With r²SCAN+rVV10, we obtain for Cs2SnI (cesium tin iodide) (I-4) a formation energy of -1.05 eV/atom.
Calculations on Tl3TaO4 (thallium tantalum oxide) (Pmn21) with DFT-HSE06 yield a computed least direct gap of 3.63 eV, a density of 7.14 g/cm³ and an energy above competing phases of 33 meV/atom.
With DFT-r2SCAN, we obtain for Cs2CuFeCl6 (cesium copper iron chloride) (Imm2) a volume of 26.6 Å³/atom.
Calculations on boron oxyfluoride (I41) with r²SCAN0 yield a net magnetic moment of 0.00 μB/atom.
With r²SCAN+rVV10, we obtain for FeRuSi (P3m1) a formation energy of -0.44 eV/atom.
With DFT-PBE, we obtain for KNaFe2O4 (potassium sodium iron oxide) (Pc) a density of 3.17 g/cm³, an energy above competing phases of 24 meV/atom and a cohesive energy of 4.54 eV/atom.
Calculations on Ag3Mg8Al3S14 (silver magnesium aluminum sulfide) (P21) (compare: mixture) with DFT (LDA) yield a volume in LDA of 21.32 Å³ per atom and a formation energy in LDA of -1.163 eV per atom.
With DFT-r2SCAN, we obtain for chromium nitride (P21/m) a density of 5.08 g/cm³, an energy above competing phases of 239 meV/atom, a cohesive energy of 4.76 eV/atom and a states at Fermi level of 0.04 per eV per atom. When CrN (NaCl type, Fm-3m) is measured, the density is 6.1 g/cm³ (X-ray density, X-ray powder diffraction). When CrN (rock-salt, Fm-3m) is measured, the cohesive energy is 5.15 eV per atom.
Calculations on rock-salt LaO (Fm-3m) with DFT-PBE yield a net magnetic moment of 0.00 μB/atom.
Calculations on ZnCoW2O8 (zinc cobalt tungsten oxide) (P2) with r²SCAN+U yield a formation energy of -1.97 eV/atom.
With DFT-r2SCAN, we obtain for Ca2YTaO6 (calcium yttrium tantalum oxide) (R3) a bulk modulus of 129 GPa.
Calculations on RbF3 (Pa-3) (no spin) with DFT-r2SCAN yield a density of 2.96 g/cm³ and a cohesive energy of 2.40 eV/atom.
Calculations on the Np-Ir-Ga compound Np3Ir2Ga9 (C2/m) with DFT-r2SCAN yield a formation energy of -0.58 eV/atom.
With PBEsol against the same mixture, we obtain for H1 N1 Zr1 (F-43m) (compare: mixture) an energy in PBEsol above the mixture of its competing phases of 72 meV per atom.
Calculations on Ba2NiTaO6 (barium nickel tantalum oxide) (R-3m) with r²SCAN+U yield a formation energy of -2.80 eV/atom.
With r²SCAN+U, we obtain for manganese ferrite (Pmn21) a net magnetic moment of 0.00 μB/atom. Experimentally, MnFe2O4 (spinel, Fd-3m) has a saturation moment per atom of 0.657 μB (approximate).
Calculations on CsLiLu2Se4 (R-3m) with an optimally tuned hybrid with spin-orbit coupling yield a computed band gap of 2.92 eV.
Calculations on potassium pyrosulfate (C2) with DFT-r2SCAN yield a formation energy of -1.78 eV/atom. In experiments on K2S2O7 (C2/c), the formation enthalpy is -474.2 kcal/mol, or -1.869 eV/atom.
With DFT-r2SCAN, we obtain for ZnBe5N4 (P63mc) a net magnetic moment of 0.00 μB/atom.
Calculations on CaOsN2 (Cm) (no spin) with r²SCAN+rVV10 yield a volume of 11.2 Å³/atom.
With r²SCAN+rVV10, we obtain for CsLiAu2S2 (Cmme) a formation energy of -0.77 eV/atom.
With r²SCAN+U, we obtain for NaFe2O3 (C2/m) a net magnetic moment of 0.00 μB/atom.
Calculations on NaRh6GaGe3 (P-6m2) with a learned potential, on a structure that the potential relaxed and DFT didn't yield a volume by a learned potential, on a structure that it relaxed and DFT didn't of 15.06 Å³ per atom, a formation energy by a learned potential, on a structure that it relaxed and DFT didn't of -0.477 eV per atom and an energy above rivals by a learned potential, on a structure that it relaxed and DFT didn't of 72 meV per atom.
Calculations on AgSrLuTe3 (Cmcm) with r²SCAN+rVV10 yield a shear modulus of 17 GPa and a Young's modulus of 46 GPa.